Calculations on the O-site F dopant in amorphous InGaZnO (In/Ga/Zn = 1/3/6) (nearest neighbors of the original O atom: Ga (1.85 Å), Zn (1.96 Å), Zn (2.05 Å), In (2.63 Å), EF = EC, vs. ½F2 and ½O2) with HSE06 (relaxed in HSE06) (remark: a learned potential made the glass; not checked against measurements; one site in one model) yield an energy required to form the defect in charge state +1 of -0.43 eV and an energy required to form the defect in charge state -1 of 0.34 eV. With HSE, we obtain for the O-site N dopant in amorphous InGaZnO (In/Ga/Zn = 2/1/2) (at an O site with original bond lengths of 1.82 and 1.85 Å (Ga–O) and 1.98 Å (Zn–O), EF at the CBM, relative to ½N2 and ½O2) (remark: a learned potential made the glass; not checked against measurements, and a related check on crystals missed; a single hole may be bound too weakly; one site in one model) an energy required to form the defect in charge state 0 of 4.61 eV. With r²SCAN+rVV10//rev-vdW-DF2, we obtain for N(CH3)2* on mixed Ru/Si-terminated RuSi(110) (CsCl structure) (remark: the same calculation in rev-vdW-DF2 missed its lab check) an E_f [CH4(g)/NH3(g)/H2(g) reference] of 1.71 eV. Calculations on SiICH3 surface species on a Mo3Si(110) slab with silicon termination with RPBE//rev-vdW-DF2 (remark: the same calculation in rev-vdW-DF2 missed its lab check) yield a formation energy referenced to gas-phase CH4, SiH4, HI and H2 of -0.87 eV. Calculations on CH3N adsorbed on the Al/Rh termination of RhAl(110) with r²SCAN+rVV10//rev-vdW-DF2 (remark: the same calculation in rev-vdW-DF2 missed its lab check) yield an E_f [CH4(g)/NH3(g)/H2(g) reference] of 0.77 eV. Calculations on atomic H adsorbed on Si-terminated tetragonal MoSi2(112) precovered with 7.3 H per nm² (1.24 nm² cell) with RPBE//rev-vdW-DF2 (remark: the same calculation in rev-vdW-DF2 missed its lab check on clean surfaces) yield an energy of formation from H2(g) of -0.16 eV and an adsorption energy difference from the bare surface (positive if weaker) of 0.31 eV. With HSE, we obtain for Ga substituting for Al near the a-Al2O3/a-InGaZnO4 interface (0.5 Å into the amorphous Al2O3 from interface 1, at a site bonded to 4 O, Fermi level at the VBM of amorphous InGaZnO4, against α-Ga and fcc Al) (remark: one site in one model; a hybrid's energy for a metal is a doubtful reference; not checked against measurements) a formation energy of the 0 charge state of 3.08 eV. With rev-vdW-DF2, we obtain for the adsorbate cyclo[C(CCH3)CCCHCH] on a NiSi(111) slab with Ni and Si both in the terminating layer (remark: this method missed its lab check) a formation energy relative to CH4(g) and H2(g) of 7.10 eV. Calculations on SiICH3 surface species on a NbSi2(10-12) slab with silicon termination with rev-vdW-DF2 (remark: this method missed its lab check; some starts fell apart, so it may be short-lived) yield a formation energy referenced to gas-phase CH4, SiH4, HI and H2 of -1.36 eV. With DD-PBE0, we obtain for interstitial F in non-crystalline In-Ga oxide of metal ratio In:Ga = 1:2 (site where it relaxes to a fluoride ion in the -1 charge state, d(F–Ga) = 1.99 Å, d(F–In) = 2.17, 2.26 Å, EF = EC, μ_F = ½E(F2)) (remark: a learned potential made the glass; not checked against measurements; one site in one model) an energy required to form the defect in charge state -1 of -3.46 eV. With DD-PBE0, we obtain for interstitial chlorine in amorphous InGaZnO4 (at a site where it rests at charge -1 as a chloride ion, with Cl bonded to Zn at 2.35 Å, Ga at 2.58 Å, In at 2.93 Å, In at 2.98 Å, Fermi level at the conduction band minimum, against ½Cl2) (remark: a learned potential made the glass; not checked against measurements; one site in one model) an energy required to form the defect in charge state -1 of -0.75 eV. Calculations on V_O defect in the interface region of a-HfO2 on a-InGaZn4O7 (2.0 Å from interface 2 in a-InGaZn4O7, coordinated by 1 Ga, 1 In and 2 Zn, EF at the a-InGaZn4O7 VBM, chemical potential referenced to O2 molecules) with HSE (remark: one site in one model; the defect moves or rebonds away from this site; includes a wider rearrangement of the stack; a lower structure may be missing; not checked against measurements) yield a formation energy of the +2 charge state of -1.88 eV. Calculations on MoH2(cyclo[CCHCHCHCH])Cp adsorbed on Mo(110) with r²SCAN+rVV10//rev-vdW-DF2 (remark: the same calculation in rev-vdW-DF2 missed its lab check) yield a formation energy E_f with respect to solid molybdenum and gaseous CH4 and H2 of 8.11 eV. With HISS, we obtain for N on O's site in amorphous In-Ga-Zn oxide (In:Ga:Zn = 2:1:1) (at an O site originally bonded to Zn at 1.97 Å, In at 2.16 Å, In at 2.18 Å, In at 2.26 Å, Fermi level at the conduction band minimum, against ½N2 and ½O2) (remark: a learned potential made the glass; not checked against measurements, and a related check on crystals missed; a single hole may be bound too weakly; one site in one model) an energy required to form the defect in charge state 0 of 5.13 eV. With optB88-vdW//rev-vdW-DF2, we obtain for OSiO on Ir(111) (remark: the same calculation in rev-vdW-DF2 missed its lab check) an E_f [H2O(g)/SiH4(g)/H2(g) reference] of -1.45 eV. Calculations on a Ga vacancy near the interface of Al2O3 on GaN(0001) (6.1 Å into the GaN from interface 1, the Ga face, (0001), of GaN against Al2O3, at a site bonded to 4 N, Fermi level at the VBM of GaN, against α-Ga) with r²SCAN (remark: one site in one model; not checked against measurements) yield a formation energy of the 0 charge state of 7.45 eV, a formation energy of the -1 charge state of 8.42 eV, a formation energy of the -2 charge state of 9.79 eV and a formation energy of the -3 charge state of 11.53 eV. Calculations on V_O defect in the interface region of a-ZrO2 on a-Al2O3 (mixed Al/Zr coordination (3 Al, 1 Zr), 2.0 Å inside a-Al2O3 from interface 2, EF at the top of the a-ZrO2 valence band, μ set by molecular O2) with HISS (remark: one site in one model; includes a wider rearrangement of the stack; not converged with the cell's size; not checked against measurements) yield a formation energy of the +1 charge state of 2.55 eV. Calculations on Rh(cod)Cp adsorbed on Rh(111) precovered with 5.1 O per nm² (1.57 nm² cell, cod: 1,5-cyclooctadiene) with optB88-vdW//rev-vdW-DF2 (remark: the same calculation in rev-vdW-DF2 missed its lab check on clean surfaces) yield a formation energy (against Rh(cod)Cp(g)) of -1.51 eV and an adsorption energy difference from the bare surface (positive if weaker) of 0.00 eV. Calculations on SiCl2OCH(CH3)2/C54-TiSi2(131) (Si/Ti-terminated, axis convention a < b < c) with optB88-vdW//rev-vdW-DF2 (remark: the same calculation in rev-vdW-DF2 missed its lab check; some starts fell apart, so it may be short-lived) yield a ΔE_form against gas-phase CH4, H2O, SiH4, HCl and H2 of -3.02 eV. Calculations on CHCHCHC adsorbed on the Co/Si termination of CoSi(100) with optB88-vdW//rev-vdW-DF2 (remark: the same calculation in rev-vdW-DF2 missed its lab check) yield a formation energy relative to CH4(g) and H2(g) of 4.41 eV. With HSE, we obtain for a Si vacancy near the interface of SiO2 on Si(111) (0.9 Å into the Si from interface 1, at a site bonded to 1 O + 3 Si, Fermi level at the VBM of Si, against Si) (remark: one site in one model; probably a metastable form; not checked against measurements) a formation energy of the 0 charge state of 3.40 eV. With DD-PBE0, we obtain for F interstitial in amorphous In-Ga-Zn-O (In:Ga:Zn = 2:3:1) (site where it relaxes to a fluoride ion in the -1 charge state, d(F–Ga) = 1.91 Å, d(F–Zn) = 2.02, 2.05 Å, EF = EC, μ_F = ½E(F2)) (remark: a learned potential made the glass; not checked against measurements; one site in one model) an energy required to form the defect in charge state -1 of -3.82 eV. With RPBE//rev-vdW-DF2, we obtain for nitrogen adatom on the (111) surface of copper (remark: the same calculation in rev-vdW-DF2 missed its lab check) a formation energy relative to NH3(g) and H2(g) of 2.53 eV. With optB88-vdW//rev-vdW-DF2, we obtain for CH2CNHCH2 adsorbed on Ru(0001) (remark: the same calculation in rev-vdW-DF2 missed its lab check) an E_f [CH4(g)/NH3(g)/H2(g) reference] of 2.31 eV. Calculations on F on O's site in amorphous In-Ga-Zn oxide (In:Ga:Zn = 1:1:2) (at an O site originally bonded to In at 2.04 Å, Zn at 2.07 Å, Zn at 2.10 Å, In at 2.17 Å, Fermi level at the conduction band minimum, against ½F2 and ½O2) with r²SCAN (remark: a learned potential made the glass; not checked against measurements; one site in one model) yield an energy required to form the defect in charge state +1 of -0.99 eV. Calculations on CHNH2 adsorbed on Pt(111) with rev-vdW-DF2 (remark: this method missed its lab check) yield an E_f [CH4(g)/NH3(g)/H2(g) reference] of 0.48 eV. With HSE, we obtain for Cl on O's site in amorphous Ga-Zn oxide (Ga:Zn = 1:5) (mean over 4 sites with 2 Zn around the defect's anion, Fermi level at the conduction band minimum, against ½Cl2 and ½O2) (remark: a learned potential made the glass; not checked against measurements; some of its traps are shallow in r2SCAN, and may ionise in a larger cell) an energy required to form the defect in charge state -1 of 2.20 eV. With RPBE//rev-vdW-DF2, we obtain for cyclo[CH(SiI)CHCHCHCH] adsorbed on Si-terminated MnP-type RhSi(011) (axes b < a < c) (remark: the same calculation in rev-vdW-DF2 missed its lab check) a formation energy referenced to gas-phase HI, SiH4, CH4 and H2 of 5.20 eV. With HSE, we obtain for F on O's site in amorphous In-Ga-Zn oxide (In:Ga:Zn = 3:1:1) (mean over 3 sites with 3 In around the defect's anion, Fermi level at the conduction band minimum, against ½F2 and ½O2) (remark: a learned potential made the glass; not checked against measurements; some sites trap no further electrons) an energy required to form the defect in charge state +1 of -1.41 eV. Calculations on Cl interstitial in amorphous In-Ga-Zn-O (In:Ga:Zn = 1:3:2) (at a site where it rests at charge -1 as a chloride ion, with Cl bonded to Zn at 2.52 Å, Ga at 2.59 Å, Ga at 2.64 Å, In at 2.93 Å, Fermi level at the conduction band minimum, against ½Cl2) with DD-PBE0 (remark: a learned potential made the glass; not checked against measurements; one site in one model; includes a lasting rearrangement of the glass) yield an energy required to form the defect in charge state -1 of -1.84 eV. With HISS, we obtain for interstitial O in amorphous In-Zn oxide (In:Zn = 2:1) (at a site where it rests at charge 0 as a peroxide ion, with O bonded to In at 2.07 Å, In at 2.37 Å, and O bonded to Zn at 2.02 Å, In at 2.26 Å, In at 2.28 Å, Fermi level at the conduction band minimum, against ½O2) (remark: a learned potential made the glass; not checked against measurements, and a related check on crystals missed; a single hole may be bound too weakly; one site in one model; includes a lasting rearrangement of the glass) an energy required to form the defect in charge state -1 of 0.45 eV. With HSE, we obtain for interstitial hydrogen near the interface of SiO2 with Si0.5Ge0.5(001) pseudomorphically strained to Si (1.8 Å into the amorphous SiO2 from interface 1, bonded to 1 Si at charge +1, bonded to 1 Si at charge -1, Fermi level at the VBM of Si0.5Ge0.5, against H2 molecules) (remark: one site in one model; not checked against measurements) a formation energy of the +1 charge state of 0.69 eV, a formation energy of the 0 charge state of 0.46 eV and a formation energy of the -1 charge state of 0.80 eV.